First-principles data

Compound & Space group & Method & Result \\
\hline
V$_3$AsN & No. 63 & r2SCAN & energy of formation -0.9 eV per atom \\
FeCo$_2$Ge$_4$ & No. 12 & r2SCAN & volume 14 Å³ per atom \\